{"compound": "C₂F₆ on the (101) face of low-cristobalite SiO₂ bearing 4.9 single silanol groups per nm²", "system": "non-dissociative adsorption, θ = 0.61 nm⁻²", "method": "r2SCAN+rVV10", "remark": "this method missed its lab check", "Ead (negative values indicate attraction to the surface) [eV]": -0.32}
{"compound": "MgIn", "space_group": "P4/mmm", "method": "LAK", "remark": "not checked against measurements", "Fermi surface area (both spin channels included) [Å⁻²]": 37.8, "⟨vF⟩ [×10⁵ m/s]": 15.5, "DOS at EF [states/(eV atom)]": 0.359}
{"compound": "F interstitial defect in amorphous InGaZnO₄, cooling rate = 3 K/ps", "system": "fluoride when the charge is -1, F bridging Ga, Zn and Zn at 2.08, 2.15 and 2.17 Å respectively, Fermi level at the CB minimum, chemical potential set by ½F₂", "method": "HSE06 hybrid DFT", "remark": "a learned potential made the glass; not checked against measurements; one site in one model", "formation energy of the defect in the -1 charge state [eV]": -3.17}
{"compound": "SiI2 adsorbed on Si-terminated IrSi(011) (axes b < a < c)", "method": "rev-vdW-DF2", "remark": "this method missed its lab check", "adsorption energy, with more negative values meaning stronger binding [eV]": -3.35, "ΔEf (vs. HI(g), SiH₄(g), H₂(g)) [eV]": -3.43}